r²SCAN gives the point defect Rh_Hf⁰ in Hf₃Rh₂Al₃ [P6̄2m] (24-atom cell) a mean density of states in a window of roughly ±0.4 eV centred on E_F of 0.493 states/eV per atom. r²SCAN+SOC predicts that La₃Pd₂Sn₄ [C2/m] (remark: doubtful: it includes the strain energy of another functional's geometry) has a heat of formation of -0.91 eV per atom.